Computed values

formula, space group, method, V/N [Å³ per atom]
InFeNaF6, P4_2nm, r2SCAN+U, 13.4